Calculated properties

WZr3Si4 (space group Pm) was studied in DFT-r2SCAN (remark: doubtful: it includes the strain energy of another functional's geometry), where its formation energy equals -0.66 eV/atom.